First-principles data

crystal	space group	system	theory	remark	result
HfB2	P6/mmm	dissolved Na, rich limits set by the pure elements or spontaneous vacancies, ignoring other compounds	RPBE on r2SCAN geometries	the same calculation in r2SCAN missed its lab check; may not be converged with the cell's size; this route is in doubt	equilibrium activation energy of diffusion by Hf vacancies, from its most stable site (Hf-rich) 10.08 eV; equilibrium activation energy of diffusion by Hf vacancies, from its most stable site (B-rich) 7.14 eV
CHf	#225	titanium impurity atoms dissolved, chemical potentials bounded by the elemental phases or spontaneous vacancy formation, competing compounds not considered	RPBE on r2SCAN geometries	the same calculation in r2SCAN missed its lab check; this route is in doubt	equilibrium activation energy of diffusion by Hf vacancies, from its most stable site (Hf-rich) 12.11 eV; equilibrium activation energy of diffusion by Hf vacancies, from its most stable site (C-rich) 10.99 eV
HfN	#225	niobium impurity atoms dissolved, chemical potentials bounded by the elemental phases or spontaneous vacancy formation, competing compounds not considered	RPBE on r2SCAN geometries	the same calculation in r2SCAN missed its lab check	equilibrium activation energy of diffusion by Hf vacancies, from its most stable site (Hf-rich) 5.02 eV; equilibrium activation energy of diffusion by Hf vacancies, from its most stable site (N-rich) 4.26 eV